Simulation summary

With r²SCAN, we obtain for the (100) surface of Mo3Al2C (P4132) (ending in half a plane of MoC over Al) a work function φ of 4.19 eV.